{"formula": "hexagonal intermetallic BaCuGa", "sg": "P-6m2", "case": "on the lattice of BaPdGa", "xc": "r²SCAN", "wavenumber of the lowest-lying optical phonon at the Brillouin zone centre (negative if imaginary) [cm-1]": 85.51}
{"formula": "orthorhombic calcium cadmium zinc sulfide CaCdZn2S4", "sg": "Amm2", "xc": "GGA-PBEsol", "wavenumber of the lowest-lying optical phonon at the Brillouin zone centre (negative if imaginary) [cm-1]": 44.69, "average high-frequency dielectric constant": 5.674, "long-wavelength index of refraction (isotropic average)": 2.382}
{"formula": "tetragonal Al1 As1 In2 Sb2", "sg": "I-4m2", "case": "+1.5% biaxial strain in the (001) plane", "xc": "GGA-PBEsol", "wavenumber of the lowest-lying optical phonon at the Brillouin zone centre (negative if imaginary) [cm-1]": 44.19, "mean phonon thermal conductivity κph at a temperature of 300 K [W/(m K)]": 11.84, "lattice contribution to the thermal conductivity normal to the c axis at 300 K [W/(m K)]": 13.10, "directionally averaged lattice thermal conductivity at 300 K without isotope scattering [W/(m K)]": 11.90}
{"formula": "SrTeO4", "sg": "R-3m", "xc": "r²SCAN", "wavenumber of the lowest-lying optical phonon at the Brillouin zone centre (negative if imaginary) [cm-1]": -93.40, "average high-frequency dielectric constant": 5.474, "long-wavelength index of refraction (isotropic average)": 2.340}
{"formula": "RbMg4P2As", "sg": "P4/mmm", "case": "+3.6% uniaxial strain along [100], other dimensions held", "xc": "GGA-PBEsol", "wavenumber of the lowest-lying optical phonon at the Brillouin zone centre (negative if imaginary) [cm-1]": 17.76}
{"formula": "tetragonal Ge1 O4 Pb1", "sg": "P-42_1m", "xc": "r²SCAN", "wavenumber of the lowest-lying optical phonon at the Brillouin zone centre (negative if imaginary) [cm-1]": 87.81}
{"formula": "orthorhombic intermetallic Ti5Ga", "sg": "Cmmm", "case": "+1% uniaxial strain along [001]", "xc": "GGA-PBEsol", "wavenumber of the lowest-lying optical phonon at the Brillouin zone centre (negative if imaginary) [cm-1]": 159.7}
{"formula": "InB4NAs4", "sg": "R3m", "case": "+2.4% biaxial strain in the (10-10) plane", "xc": "MACE-MPA-0 (machine-learned potential)", "wavenumber of the lowest-lying optical phonon at the Brillouin zone centre (negative if imaginary) [cm-1]": 46.08}
{"formula": "tetragonal intermetallic Zr2TiAu", "sg": "P4/mmm", "case": "+1.6% biaxial strain in the (100) plane", "xc": "PET-OMat-S (machine-learned potential)", "wavenumber of the lowest-lying optical phonon at the Brillouin zone centre (negative if imaginary) [cm-1]": 81.18}
{"formula": "cubic cesium sodium scandium hydride Cs2NaScH6", "sg": "Fm-3m", "xc": "LDA", "wavenumber of the lowest-lying optical phonon at the Brillouin zone centre (negative if imaginary) [cm-1]": 74.15, "average high-frequency dielectric constant": 4.014, "long-wavelength index of refraction (isotropic average)": 2.003, "birefringence n∥ − n⊥ relative to the optic axis": 0.000}
{"formula": "monoclinic Ag2 Au2 O4 Pb1 Sn1", "sg": "C2", "case": "+1% biaxial strain in the (001) plane", "xc": "GGA-PBEsol", "wavenumber of the lowest-lying optical phonon at the Brillouin zone centre (negative if imaginary) [cm-1]": 26.43}
{"formula": "InGa5Se5S", "sg": "Cm", "case": "at 4 GPa", "xc": "r²SCAN+D3(BJ)", "wavenumber of the lowest-lying optical phonon at the Brillouin zone centre (negative if imaginary) [cm-1]": 54.62}
{"formula": "Na2SrPbI6", "sg": "R3", "xc": "GGA-PBEsol", "wavenumber of the lowest-lying optical phonon at the Brillouin zone centre (negative if imaginary) [cm-1]": 28.28, "average high-frequency dielectric constant": 4.230, "long-wavelength index of refraction (isotropic average)": 2.057, "birefringence n∥ − n⊥ relative to the optic axis": 0.007}
{"formula": "cubic lutetium gallium carbide Lu3GaC", "sg": "Pm-3m", "xc": "r²SCAN", "wavenumber of the lowest-lying optical phonon at the Brillouin zone centre (negative if imaginary) [cm-1]": 86.23}
{"formula": "h-BN", "sg": "P6_3/mmc", "case": "+1.5% shear strain between [0001] and [1-100]", "xc": "GFN1-xTB (tight binding)", "wavenumber of the lowest-lying optical phonon at the Brillouin zone centre (negative if imaginary) [cm-1]": 11.45}
{"formula": "monoclinic S1 Sc2 Se2", "sg": "C2/m", "xc": "PET-MAD-S 1.6 (machine-learned potential)", "wavenumber of the lowest-lying optical phonon at the Brillouin zone centre (negative if imaginary) [cm-1]": 103.3, "mean phonon thermal conductivity κph at a temperature of 300 K [W/(m K)]": 4.764, "directionally averaged lattice thermal conductivity at 300 K without isotope scattering [W/(m K)]": 4.837}